| Crystal | System | Method | Remark | Result |
|---|---|---|---|---|
| unsupported 6-cation-layer Hf0.5Zr0.5O2 (-111) slab cleaved from the monoclinic P21/c phase | Hf and Zr in alternate planes, with 2 H2O taken up on each face, doped with 1 La for Hf and 1 interstitial H per 44 Å² cell, dopants in the middle layers | one-shot HSE06 on r²SCAN+rVV10 orbitals and geometries | not checked against measurements | energy of solution of hexagonal La2O3 with uptake of H2O and formation of monoclinic HfO2 1.007 eV per La |
| unsupported 6-cation-layer ZrO2 (001) slab cleaved from the monoclinic P21/c phase | 2×1 cell, bare, 2 La_Zr + 1 V_O per 54 Å² cell, dopants in the second cation layer | one-shot HSE06 on r²SCAN+rVV10 orbitals and geometries | not checked against measurements; includes a lasting rearrangement of the host | energy of solution of lanthanum from hexagonal La2O3, forming monoclinic ZrO2 -0.283 eV per La |